r²SCAN+rVV10//rev-vdW-DF2 predicts that the reaction Ni(CH3N(CH3)CH2C(CH3)O)(dmap)* → Ni(dmap)* + CH3N(CH3)CH2C(CH3)O* on Ni-terminated δ-Ni2Si(100) (axes b < a < c) (dmap: 1-dimethylamino-2-propoxide) (remark: the same calculation in rev-vdW-DF2 missed its lab check; the surface itself rearranges; the barrier may be too low, as DFT didn't follow the whole path; the barrier may be far too high, as the path may not begin at the reactant's lowest pose) has an E_a from the adsorbed reactant of 0.86 eV.

rev-vdW-DF2//r²SCAN+rVV10 predicts that an inhibitor layer of (dimethylamino)trimethylsilane (bound by SiMe3(NMe2) → SiC5H14N* + ½ H2) on bare W(110) slab (supercell area of 1.48 nm²) (remark: r2SCAN+rVV10 missed its lab check on layers' densities and losses; its electronic state is in doubt) has a ΔE_rxn per added molecule, 2 → 2.7 nm⁻² of 0.09 eV.

LDA predicts that wurtzite AlN with Be on 12.5% of the cation sites and Si on 12.5% of the cation sites (stress-free, one quasi-random Al36Be6Si6N48 cell, uniform polarization reversal through the layered hexagonal structure) (remark: not checked against measurements) has a ferroelectric switching energy barrier of 232.5 meV per formula unit, a reaction energy of polarization switching, E_final − E_initial, without dopant rearrangement of 0.8 meV per formula unit and a ½ΔP on switching, c-axis component of 141.2 μC/cm2.

B2GP-PLYP-D3(BJ)//ωB97X-D3(BJ) gives the gas-phase dissociative electron attachment e⁻ + AlCl2(NHtBu) → AlCl(NHtBu) + Cl⁻ (remark: not checked against measurements) a thermochemical onset at 0 K of 1.50 eV.

scalar-relativistic Hartree-Fock predicts that a two-atom system of uncharged Ge and Tc in free space (lowest-energy state found, with respect to the isolated atoms) (remark: not checked against measurements) has a pair potential V(r) at r = 0.7 Å of 631.1 eV, a pair potential V(r) at r = 0.8 Å of 382.4 eV, a pair potential V(r) at r = 0.9 Å of 242.2 eV, a pair potential V(r) at r = 1 Å of 156.5 eV, a pair potential V(r) at r = 1.1 Å of 102.1 eV and a pair potential V(r) at r = 1.2 Å of 67.51 eV.

harmonic transition-state theory on r²SCAN+rVV10//rev-vdW-DF2 gives the reaction Ti(C2H5)F3* → Ti(C2H4)F3* + H* on Al-terminated γ-TiAl(110) (remark: the same calculation in rev-vdW-DF2 missed its lab check on barriers; the barrier may be too low, as DFT didn't follow the whole path; the slab's lower magnetic state isn't used) a log10 of the forward rate constant in s⁻¹ at 200 °C of 5.7, a log10 of the forward rate constant in s⁻¹ at 300 °C of 7.0, a log10 of the forward rate constant in s⁻¹ at 400 °C of 7.9 and a lg(k_rev/s⁻¹) at 300 °C, site-normalised, unit coverages of 8.4.

HSE gives Se-substitutional O in freestanding ML InSe (remark: not checked against measurements) a ΔH_f(q = 0) vs O2 gas and solid Se of -0.67 eV.

GGA-PBEsol predicts that the Σ35 (513)[11-2] symmetric tilt grain boundary in diamond-cubic Si (remark: not checked against measurements) has a work of separation into two free surfaces of 2.86 J/m^2.